DFT results

r²SCAN ΔSCF predicts that a hydroxyl's O at interstitial H (charge -1; with two electrons trapped on metals) in low-density a-InGaZnO4 (ρ = 5.24 g/cm³) (remark: a learned potential made the glass; some sites may ionize in a larger cell; some sites aren't minima in HSE06; most sites include a lasting rearrangement of the glass; most sites are probably less stable than at charge +1) has an O 1s XPS BE shift variability between sites (1 SD, n = 32) of 0.41 eV.